First-principles data

crystal; system; theory; length of the new Ge-O bond in the product [Å]
hydroxylated α-Al2O3(0001), with 15.3 bridging OH per nm²; "reaction O-H* + Ge2H6 → O-GeH3* + GeH4 (first ligand exchange; GeH3 = germyl), 1.37 nm² cell"; r2SCAN+rVV10; 1.76